Calculated properties

| Formula | Space group | Case | Functional | Result |
|---|---|---|---|---|
| LiBaP | P-6m2 | Sc substituting for Ba, 1 in 8 | HISS | calculated widest gap near the Fermi level 1.230 eV; calculated gap between filled and empty levels 0.000 eV; net spin moment of the cell 1 μB; largest spin moment on one atom 0.382 μB |
| KP2BiSe6 | P21 | neutral Se vacancy (site 6 of 6), 40-atom cell | HSE06 hybrid DFT | calculated widest gap near the Fermi level 1.937 eV; calculated gap between filled and empty levels 1.937 eV |
| tetragonal Ge3Si5 | P-4m2 | neutral H(i) center, cell size N_atoms = 32 | DD-RSH-CAM | calculated widest gap near the Fermi level 0.588 eV; calculated gap between filled and empty levels 0.000 eV |
| monoclinic Al4PAs3 | Pm | neutral V(As) center (site 3 of 3), cell size N_atoms = 32 | HSE06 hybrid DFT | calculated widest gap near the Fermi level 0.915 eV; calculated gap between filled and empty levels 0.644 eV; net spin moment of the cell 1 μB; largest spin moment on one atom 0.071 μB |
| rhombohedral TiBi2CaO6 | R3 | Sn(Bi) center (3-fold site), substituted fraction x = 1/6 | HSE06 hybrid DFT | calculated widest gap near the Fermi level 1.425 eV; calculated gap between filled and empty levels 1.416 eV; net spin moment of the cell 1 μB; largest spin moment on one atom 0.389 μB |
| Zn2VO4 | Imma | - | HSE12s | calculated widest gap near the Fermi level 3.583 eV; calculated gap between filled and empty levels 3.583 eV; largest spin moment on one atom 0.865 μB |
| monoclinic AlIn3PAs3 | Pm | - | HSE06 hybrid DFT | calculated widest gap near the Fermi level 1.068 eV; calculated gap between filled and empty levels 1.068 eV |
| triclinic SnK2Se3 | P-1 | - | HSE06 hybrid DFT | calculated widest gap near the Fermi level 2.673 eV; calculated gap between filled and empty levels 2.673 eV |
| orthorhombic TiCs2P2 | Ibam | - | DFT-LDA | calculated widest gap near the Fermi level 0.339 eV; calculated gap between filled and empty levels 0.339 eV |
| orthorhombic PZO | - | - | evGW0@r²SCAN | calculated widest gap near the Fermi level 3.806 eV; calculated gap between filled and empty levels 3.806 eV |
| tetragonal MgCaK2As2 | P-4m2 | - | DFT-LDA | calculated widest gap near the Fermi level 1.032 eV; calculated gap between filled and empty levels 1.032 eV |
| RbAlS2 | Ama2 | I substituting for S (5-fold site), 1 in 16 | HISS | calculated widest gap near the Fermi level 1.877 eV; calculated gap between filled and empty levels 1.877 eV; net spin moment of the cell 1 μB; largest spin moment on one atom 0.133 μB |